Compound	System	Functional	Result
ZrO2:(Y,W) in the polar Pca2₁ phase, on 6.25% and 3.12% of cation sites respectively	stress-free, one quasi-random Zr29Y2WO64 cell, uniform polarization reversal through the tetragonal structure	r2SCAN+rVV10	volume per cation site (at the transition state) 34.34 Å³; calculated band gap (at the transition state) 3.24 eV
vacancy-compensated layered hexagonal ZnO (buckling fixed at zero, 8.33 cation% Na, 4.17% of O sites vacant)	stress-free, one quasi-random Zn44Na4O46 cell	r2SCAN+rVV10	volume per cation site 22.78 Å³; c/a ratio 1.281
tetragonal (P42/nmc) Hf0.5Zr0.5O2:Y,H with Y at a cation-site fraction of 6.25% and H at an anion-site fraction of 3.12%	stress-free, one quasi-random Hf15Zr15Y2O62H2 cell	r2SCAN+rVV10	volume per cation site 33.45 Å³
zirconium-doped wurtzite Al0.75Sc0.25N (6.25% of the cation sites) with 2.08% compensating cation vacancies	(0001) film at -2% biaxial strain, one quasi-random Al32Sc12Zr3N48 cell, uniform polarization reversal through the layered hexagonal structure	r2SCAN+rVV10	volume per cation site (at the transition state) 20.64 Å³; c/a ratio (at the transition state) 1.441; calculated band gap (at the transition state) 2.00 eV
rs-GaN with 4.17 cation% Ca and 4.17 cation% Sn	stress-free, one quasi-random Ga44Ca2Sn2N48 cell	r2SCAN+rVV10	volume per cation site 19.30 Å³
planar-constrained hexagonal h-GaN with 4.17% of the cations replaced by Dy	stress-free, one quasi-random Ga46Dy2N48 cell	r2SCAN+rVV10	volume per cation site 22.64 Å³; c/a ratio 1.413
wurtzite GaN co-doped with Mg (8.33% of cation sites) and Hf (8.33% of cation sites)	(0001) film at 0% biaxial strain, one quasi-random Ga40Mg4Hf4N48 cell, uniform polarization reversal through the layered hexagonal structure	r2SCAN+rVV10	volume per cation site (at the transition state) 22.38 Å³; c/a ratio (at the transition state) 1.536; calculated band gap (at the transition state) 2.05 eV
Pca2₁ ZrO2	(101) film at -2% biaxial strain, uniform polarization reversal through the tetragonal structure	r2SCAN+rVV10	volume per cation site (at the transition state) 33.58 Å³; calculated band gap (at the transition state) 4.83 eV
wurtzite ZnS with Cd on 41.7% of the cation sites	stress-free, one quasi-random Zn28Cd20S48 cell, uniform polarization reversal through the layered hexagonal structure	r2SCAN+rVV10	volume per cation site (at the transition state) 42.55 Å³; c/a ratio (at the transition state) 1.400; calculated band gap (at the transition state) 1.85 eV
antipolar orthorhombic (Pbca) HfO2 with Nd on 6.25% of the cation sites and compensating vacancies on 1.56% of the O sites	clamped to the polar phase's (111) plane at 0% biaxial strain, in its own lowest orientation, one quasi-random Hf30Nd2O63 cell	r2SCAN+rVV10	volume per cation site 33.46 Å³; mean in-plane stress (positive if tensile) 0.1 GPa
polar orthorhombic (Pca21) Hf0.75Zr0.25O2 with Mg on 6.25% of the cation sites and compensating vacancies on 3.12% of the O sites	stress-free, one quasi-random Hf23Zr7Mg2O62 cell	r2SCAN+rVV10	volume per cation site 33.23 Å³; mean polar displacement of the anions from their fluorite sites 0.248 Å
HfO2:(Al,Ta) in the polar Pca2₁ phase, on 6.25% and 6.25% of cation sites respectively	(001) film at -2% biaxial strain, one quasi-random Hf28Al2Ta2O64 cell, uniform polarization reversal with oxygen crossing the cation planes, through Pbcm	r2SCAN+rVV10	volume per cation site (at the transition state) 31.50 Å³; calculated band gap (at the transition state) 4.06 eV
silicon-doped, cation-deficient AlN, hexagonal BN-like polymorph with planarity enforced, 6.25% dopant and 2.08% compensating vacancies on cation sites	clamped to the wurtzite phase's (0001) plane at -1% biaxial strain, one quasi-random Al44Si3N48 cell	r2SCAN+rVV10	volume per cation site 18.27 Å³; c/a ratio 1.467; mean in-plane stress (positive if tensile) -38.2 GPa
polar orthorhombic HfO2 (space group 29) with cation-site Mg at 6.25% and compensating O vacancies on 3.12% of the O sublattice	(111) film at -2% biaxial strain, one quasi-random Hf30Mg2O62 cell, uniform polarization reversal with oxygen crossing the cation planes, through Pbcm	r2SCAN+rVV10	volume per cation site (at the transition state) 32.01 Å³; calculated band gap (at the transition state) 4.00 eV
wurtzite GaN co-doped with Mg (16.7% of cation sites) and Zr (16.7% of cation sites)	(0001) film at 0% biaxial strain, one quasi-random Ga32Mg8Zr8N48 cell, uniform polarization reversal through the layered hexagonal structure	r2SCAN+rVV10	volume per cation site (at the transition state) 22.91 Å³; c/a ratio (at the transition state) 1.490; calculated band gap (at the transition state) 1.78 eV
Ca-doped wurtzite ZnS with Ca on 4.17% of cation sites	stress-free, one quasi-random Zn46Ca2S48 cell, lowest unconstrained path found for polarization reversal in 48 formula units	r2SCAN+rVV10	volume per cation site (at the transition state) 40.28 Å³; c/a ratio (at the transition state) 1.638; calculated band gap (at the transition state) 2.73 eV